According to HSE06, substitutional Nb on the Hf site paired with a F interstitial in m-hafnium dioxide (charge -1, spin 1/2, about C1 symmetry, nucleus: O with 2 Hf at 2.04 to 2.05 Å and 1 Nb at 2.09 Å, 2.09 Å from the atom with the most spin) has an isotropic ¹⁷O hyperfine coupling a of 1.21 MHz, an axial ¹⁷O hyperfine coupling b (A∥ = a + 2b) of -3.87 MHz, a net spin on the atom (in its Voronoi cell) of 0.031 electrons and a net p spin on the atom (in its PAW sphere) of 0.007 electrons.

According to DD-PBE0 on HSE06 geometries, substitutional F on the O site paired with substitutional Si on the Zr site in monoclinic zirconium oxide (charge 0, spin 1/2, on the O site with 4 Zr at a mean 2.21 Å, about C1 symmetry, nucleus: O with 3 Zr at 2.08 to 2.18 Å, 2.67 Å from the atom with the most spin) (remark: this charge is never the stable one) has an isotropic ¹⁷O hyperfine coupling a of -26.1 MHz, an axial ¹⁷O hyperfine coupling b (A∥ = a + 2b) of -3.69 MHz, a quadrupole coupling eQVzz/h of ¹⁷O of 0.85 MHz and a net spin on the atom (in its Voronoi cell) of 0.040 electrons.

At the r2SCAN on HSE06 geometries level, substitutional Y on the La site paired with a H interstitial in hexagonal lanthanum(III) oxide [P3̄m1, trigonal] (charge 0, spin 1/2, about Cs symmetry, nucleus: O with 4 La at 2.36 to 2.44 Å and 1 H at 2.45 Å, 2.45 Å from the atom with the most spin, mean of 2 alike) (remark: this charge is never the stable one; in a test radical the isotropic part was over 25% off the all-electron value) shows an isotropic ¹⁷O hyperfine coupling a of -14.5 MHz and an axial ¹⁷O hyperfine coupling b (A∥ = a + 2b) of -10.8 MHz.

At the DD-PBE0 on HSE06 geometries level, substitutional N on the O site paired with a missing Al atom in theta-aluminium oxide (charge -1, spin 1/2, on the Al site with 4 O at a mean 1.77 Å and the O site with 3 Al at a mean 1.79 Å, about C1 symmetry, nucleus: O with 1 N at 1.35 Å and 1 Al at 1.95 Å, 1.35 Å from the atom with the most spin) (remark: this charge is never the stable one) shows an isotropic ¹⁷O hyperfine coupling a of -41.1 MHz, an axial ¹⁷O hyperfine coupling b (A∥ = a + 2b) of -54.5 MHz, a quadrupole coupling eQVzz/h of ¹⁷O of -12.4 MHz and a net spin on the atom (in its Voronoi cell) of 0.302 electrons.